DFT results

| Formula | System | Theory | Remark | Result |
|---|---|---|---|---|
| fragmentation of adsorbed AlH(CH3)2 into AlH(CH3) and CH3 adspecies on Al-terminated Ni2Al3(10-11) | - | RPBE//rev-vdW-DF2 | - | activation energy (E_a) relative to the adsorbed reactant state 0.31 eV; E_TS relative to the gas-phase reactant -1.02 eV |
| the reaction Ru(cyclo[CH2CHCHCHCHCH])* → Ru* + cyclo[CH2CHCHCHCHCH]* on Ru/Si-terminated CsCl-type RuSi(110) precovered with 14.4 Si per nm² | 0.97 nm² cell | RPBE//rev-vdW-DF2 | only an estimate, as no saddle converged | activation energy (E_a) relative to the adsorbed reactant state 2.09 eV; reverse activation barrier from the separately adsorbed products 1.73 eV; E_TS(covered) − E_TS(clean), both relative to the gas phase -1.28 eV |
| SiH3N(CH3)2(a) → SiH2N(CH3)2(a) + H(a) on Si-terminated t-WSi2(112) predosed to a coverage of 18.5 W atoms/nm² | A = 1.24 nm² | r2SCAN+rVV10//rev-vdW-DF2 | the same calculation in rev-vdW-DF2 missed its lab check on clean surfaces' barriers; a pose with a barely broken bond is lower; an adsorbed state may be short-lived; it may split as it lands; the saddle has no imaginary mode on a rigid slab; the layer is metastable | activation energy (E_a) relative to the adsorbed reactant state 0.18 eV |
| reaction Hf(CH3)Cp2* → Hf(CH3)(Cp)* + (Cp)* on Si-terminated HfSi(210) (axes b < c < a) | - | RPBE//rev-vdW-DF2 | - | activation energy (E_a) relative to the adsorbed reactant state 0.15 eV |
| dissociation of adsorbed CH3OH into adsorbed CH3O and H on Rh(211) at an EtCp precoverage of 1.7 nm⁻² | A = 1.78 nm² | optB88-vdW//rev-vdW-DF2 | the same calculation in rev-vdW-DF2 missed its lab check on clean surfaces' barriers | activation energy (E_a) relative to the adsorbed reactant state 0.63 eV; reverse activation barrier from the separately adsorbed products 1.12 eV |
| cyclo[CCH(O)CH2CH2CHCHCH2CH2]* → cyclo[CCH(O)CH2CH2CCHCH2CH2]* + H* on Ir(100) | - | rev-vdW-DF2 | this method missed its lab check | activation energy (E_a) relative to the adsorbed reactant state 0.09 eV |
| dissociation of adsorbed SiH3CH3 into adsorbed SiH2CH3 and adsorbed H on the Si-terminated (111) surface of CoSi2 precovered with 4.0 cyclopentadienyl (Cp) per nm² | A = 1.49 nm² | rev-vdW-DF2 | this method missed its lab check on clean surfaces' barriers; the layer has a lower arrangement that the search missed; the barrier may be too high, as the path starts above the reactants' lowest state; the saddle is mainly another motion than the bond's breaking | activation energy (E_a) relative to the adsorbed reactant state 1.27 eV; E_TS relative to the gas-phase reactant 0.92 eV |
| the reaction Cu(P(CH3)3)(acac)* → Cu(acac)* + P(CH3)3* on Al-terminated θ-CuAl2(001) precovered with 5.5 CH3 per nm² | 1.83 nm² cell, acac: acetylacetonate | RPBE//rev-vdW-DF2 | the surface itself rearranges; the layer rearranges into a higher form than its reference, and a lower one may exist; it may split as it lands; the saddle has no imaginary mode on a rigid slab; further bonds break past the saddle; the reactant is unbound in this method, so this means little | activation energy (E_a) relative to the adsorbed reactant state 2.05 eV |
| reaction TiCpCl3* → TiCpCl2* + Cl* on Si-terminated C54-TiSi2(111) precovered with 7.3 CH3 per nm² | A = 1.36 nm² | RPBE//rev-vdW-DF2 | the surface itself rearranges; the layer rearranges into a lower form than its reference; the barrier may be too high, as the path starts above the reactants' lowest state; counts from the reactant's rearranged layer; the top may be too high, as its layer is in a higher form than the reactant's; may include a further rebuilding of the surface; the reactant is unbound in this method, so this means little | activation energy (E_a) relative to the adsorbed reactant state 2.10 eV |
| Ni adatom formation via Ni(CH3C(CH2)CH3)* → Ni* + CH3C(CH2)CH3* on the Al-terminated (100) face of NiAl | - | RPBE//rev-vdW-DF2 | the barrier may be too low, as DFT didn't follow the whole path | activation energy (E_a) relative to the adsorbed reactant state 1.04 eV |
| reaction cyclo[C(CH3)(SiH2)CHCHCHCH]* → cyclo[C(CH3)(SiH)CHCHCHCH]* + H* on Si-terminated ZrSi2(021) (axes c < a < b) | - | RPBE//rev-vdW-DF2 | the barrier may be too low, as DFT didn't follow the whole path | activation energy (E_a) relative to the adsorbed reactant state 0.17 eV |
| reaction NiCp2* → Ni(Cp)* + (Cp)* on Ni/Si-terminated NiSi(111) precovered with 2.6 N(CH3)2 per nm² | A = 1.54 nm² | RPBE//rev-vdW-DF2 | only an estimate, as no saddle converged; the reactant is unbound in this method, so this means little | activation energy (E_a) relative to the adsorbed reactant state 1.55 eV |